DFT results

Crystal, Symmetry, Case, Functional, Remark, Defect formation enthalpy ΔH_f [eV]
Ti₂Ir₆B, P4/mmm, "neutral boron vacancy (V(B)), relative to the pure elements, supercell of 36 atoms", r2SCAN+SOC, doubtful: it includes the strain energy of another functional's geometry, -1.28